Simulation summary

[hybrid DFT (HSE06)] rutile GeO₂, Si-on-Ge substitution next to a Ge monovacancy, charge -2, spin 1, about C1 symmetry, nucleus: Ge with 6 O at 1.85 to 1.91 Å, 1.91 Å from the atom with the most spin: ⁷³Ge quadrupolar coupling constant = 14.0 MHz, EFG asymmetry parameter η = 0.25, local spin population from Voronoi analysis = -0.008 electrons, s-orbital spin population in the atom's PAW sphere = -0.004 electrons, Np↑ − Np↓ in the atom's PAW sphere = -0.008 electrons, d-orbital spin population in the atom's PAW sphere = -0.001 electrons